1. Mo₂N₃(010) surface [Cm], 12.8 Å thick: HSE06 (remark: doubtful: the gap is so narrow that the bands may be crossed or inverted) calculated minimum direct band gap 0.414 eV
2. BaSr₂S₃ [C2/c]: GAM ΔHf -1.83 eV/atom
3. Gd₂B₃C₂(010) surface [Cmmm], 13.6 Å thick: PBEsol work function φ 5.33 eV
4. CaMg3 [P63/mmc], (10-11) surface, 15.7 Å film: HSE06 (remark: doubtful: it includes the strain energy of another functional's geometry) surface energy 0.66 J/m^2
5. FeCo₃Pd₃(100) surface [Imm2], 6.6 Å thick: PET-OMat-S (machine-learned potential) surface energy 1.86 J/m^2
6. Ti3Mo5 [C2/m], (010) surface, 11.2 Å film: r2SCAN+D3(BJ)-ATM work function φ 4.60 eV
7. AgCu₇ [Cmmm], neutral silver antisite on the copper site (site 2 of 3), 32-atom cell, Cu-rich growth conditions: PBEsol E_form -0.03 eV
8. V₃Cr₂Al [P4/mmm]: PBEsol volume 12.6 Å3/atom
9. CaTiO₃ [R-3], neutral calcium antisite on the titanium site, supercell of 40 atoms: TASK net μ_spin per cell 2 μB, max. atomic spin moment ms 0.482 μB
10. NbRu₂Cu [P4/mmm], neutral vacant ruthenium site, supercell of 32 atoms: HSEsol mean density of states in a window of roughly ±0.4 eV centred on EF 0.616 states/eV per atom
11. Mn₄Co₈Zn₃In [Pm-3m]: PBEsol calculated band gap 0.00 eV
12. Zr₂Ni₂P₃ [P-1], aluminum dopant on a nickel site (site 1 of 2), 1 in every 8 substituted: WC (remark: doubtful: it includes the strain energy of another functional's geometry) energy of substitution 0.91 eV
13. Y4BiTe3 [I4/mmm], neutral Bi-on-Te antisite (site 1 of 2), 40-atom cell, from the pure elements: r2SCAN+SOC E_form 0.73 eV
14. NbCl₂I₂ [Immm], neutral vacant iodine site (site 2 of 2), 40-site supercell, all Δμ = 0 relative to the elemental phases: r2SCAN+D3(BJ) E_form 2.22 eV
15. Pb₃SnSe₄(100) surface [I4/mmm], 15.2 Å thick: BEEF-vdW (remark: doubtful: it includes the strain energy of another functional's geometry) surface energy 0.21 J/m^2
16. HfNb₁₁ [C2/m], neutral vacant niobium site (site 3 of 5), supercell of 36 atoms: r²SCAN mean density of states in a window of roughly ±0.4 eV centred on EF 1.292 states/eV per atom